{"formula": "tetragonal ordered Al0.2Sc0.8N", "sg": "No. 87", "case": "S_N defect (next to 2 Al and 4 Sc), 1-in-15 replacement", "xc": "DFT-PBE", "remark": "doubtful: it includes the strain energy of another functional's geometry", "energy of substitution [eV]": 1.1}
{"formula": "cubic Co7Ge6Hf4", "sg": "No. 229", "case": "Al_Co defect (6-fold site), 1-in-14 replacement", "xc": "DFT-PBEsol", "energy of substitution [eV]": 2.1}
{"formula": "trigonal PtSSe5Sn2", "sg": "No. 156", "case": "I_S defect, 1-in-4 replacement", "xc": "MACE-MPA-0 (machine-learned potential)", "remark": "doubtful: it includes the strain energy of another functional's geometry", "energy of substitution [eV]": 0.0}
{"formula": "silicon-XII", "case": "As_Si defect (site 2 of 2), 1-in-32 replacement", "xc": "DFT-PBE", "remark": "doubtful", "energy of substitution [eV]": 0.5}
{"formula": "trigonal As2Ge2Te5", "sg": "No. 164", "case": "P_Ge defect, 1-in-8 replacement", "xc": "rev-vdW-DF2", "energy of substitution [eV]": 1.1}
{"formula": "tetragonal Fe2Ni", "sg": "No. 139", "case": "Mo_Fe defect, (001)-oriented, in-plane biaxial strain of -2%, 1 of 18 sites doped", "xc": "DFT-PBE", "remark": "doubtful", "energy of substitution [eV]": 0.2}
{"formula": "hexagonal Ge3La3Sc", "sg": "No. 187", "case": "Mg_Sc defect, 1-in-4 replacement", "xc": "PET-OMat-S (machine-learned potential)", "energy of substitution [eV]": -0.1}
{"formula": "monoclinic ClKO3", "case": "Te_Cl defect, 1-in-8 replacement", "xc": "DFT (LDA)", "remark": "doubtful: it includes the strain energy of another functional's geometry", "energy of substitution [eV]": -0.7}